At the DFT (r2SCAN) level, Ca4RhGa3 (space group Pmm2) shows a computed band-gap energy of 0.00 eV.
According to GLLB-SC, AgAuCl4 (space group C2/m) (+4.5% uniaxial strain along [001]) has a computed direct gap Eg,dir of 1.972 eV.
According to DFT (r2SCAN), LaLuRu2O6 (space group R3, rhombohedral) has a crystallographic density Dx of 7.910 g/cm^3, a nearest-neighbor distance averaged over all atoms of 2.104 Å, an a-axis lattice constant of 5.433 Å, a unit-cell edge length c of 15.08 Å and a ⟨d⟩ from the Lu site to its 6 NNs of 2.197 Å.
At the DFT (r2SCAN) level, Mg4HgS2Te3 (space group Cm, monoclinic) (same cell size and shape as Cd4HgS2Te3) shows a conduction-band effective mass of 0.23 m_e.
At the SevenNet-0 (machine-learned potential) level, Ag3CuS2 (space group I41/a) (-0.8% biaxial strain in the (001) plane) shows a strain energy of 0.292 meV per atom and a ⟨σ∥⟩ (tension positive) of -0.279 GPa.
According to r²SCAN+D3(BJ), Ta2MoS4Te2 (space group P3m1, trigonal) has an average volume per atom of 21.8 Å³ per atom.
According to DFT (r2SCAN), Ba4Ni (space group Fdd2, orthorhombic) ((001)-plane biaxial strain: +1%) has an average volume per atom of 52.4 Å³ per atom.
At the MS-B86bl level, TaMo2 (space group Fd-3m, cubic) (same cell size and shape as TaV2) shows a density of states within about 0.2 eV of the Fermi energy of 1.059 states/eV per atom.
At the PBEsol+DMFT level, CoTi2S4 (space group C2/m, monoclinic) (P = 2 GPa) shows a maximum PM-phase persistent d-shell moment of 0.803 μB, a maximum short-time (τ = 0) d-shell moment of 1.551 μB and a mass enhancement factor of 2.102.
According to PET-MAD-S 1.6 (machine-learned potential), HgPb3Se2Te2 (space group R3m, rhombohedral) (remark: without LO-TO splitting) has a highest phonon wavenumber at q = 0 (without LO–TO splitting) of 137 1/cm.
At the DFT (r2SCAN) level, SnSi7C3Ge5 (space group R3m, rhombohedral) shows an E_form of 0.33 eV atom⁻¹.
According to PET-OMAD-S (machine-learned potential), SnGe (space group F-43m, cubic) has an E_form of 0.03 eV atom⁻¹.
At the DFT (PBEsol) level, Hf2TaFe4Ge4 (space group Immm, orthorhombic) shows a computed band-gap energy of 0.00 eV.
At the r²SCAN+rVV10 level, SnGe2S3 (space group P2_1/m, monoclinic) (remark: doubtful: the gap is so narrow that the bands may be inverted) shows a mh* (harmonic average over directions) of 0.242 m_e.
According to DFT (PBEsol), Mn2NiZnC (space group P4/mmm) has an E_form of -0.07 eV atom⁻¹.
At the DFT (r2SCAN) level, SrCaNi4F12 (space group C2/m, monoclinic) (ε_biax = +2% in the (001) plane, all other strains zero) shows a highest spin moment of any atom of 1.761 μB, a strain energy of 4.673 meV per atom and a ⟨σ∥⟩ (tension positive) of 3.374 GPa.